| compound | case | functional | remark | result |
|---|---|---|---|---|
| transition state for diffusion of O into the TiN(100) surface | 5.6 oxygen adatoms per square nanometer (4 per cell), all left on the surface but the most weakly bound, which is between its best surface site and its best buried site no deeper than 2.15 Å | rev-vdW-DF2 | - | lower of the two O vibrational frequencies perpendicular to the path (host atoms fixed) 474 cm^-1; frequency ν of the stiffer of the two O vibrations perpendicular to the diffusion path, host held fixed 631 cm^-1 |
| the transition state for diffusion of O into the Si/Ti-terminated TiSi(210) surface | axes b < c < a, the most weakly bound atom of an adsorbed layer of 10.3 O atoms/nm² (10 per cell), with the others left on the surface, between its most stable site up to 2.15 Å deep and that 2.15 to 4.3 Å deep | rev-vdW-DF2 | - | lower of the two O vibrational frequencies perpendicular to the path (host atoms fixed) 568 cm^-1; frequency ν of the stiffer of the two O vibrations perpendicular to the diffusion path, host held fixed 711 cm^-1 |
| O adatom on the Si-terminated ZrSi₂(021) surface | axes c < a < b, the most weakly bound atom of an adsorbed layer of 9.8 O atoms/nm² (6 per cell), with the others left on the surface, most stable site | rev-vdW-DF2 | - | O local vibrational mode (LVM) frequency, lowest of three, host frozen 251 cm^-1; O vibrational frequency (second highest of three modes, frozen lattice) 491 cm^-1; frozen-host frequency of the hardest of the three vibrational modes of the oxygen atom 514 cm^-1 |
| subsurface interstitial O under the Al-terminated RuAl(100) surface | the most weakly bound atom of an adsorbed layer of 9.8 O atoms/nm² (7 per cell), with the others left on the surface, most stable site up to 2.15 Å deep | rev-vdW-DF2 | the layer reconstructs the surface, and other reconstructions may be lower; metastable, as a structure with a displaced host atom lies lower | O local vibrational mode (LVM) frequency, lowest of three, host frozen 443 cm^-1; O vibrational frequency (second highest of three modes, frozen lattice) 512 cm^-1; frozen-host frequency of the hardest of the three vibrational modes of the oxygen atom 661 cm^-1 |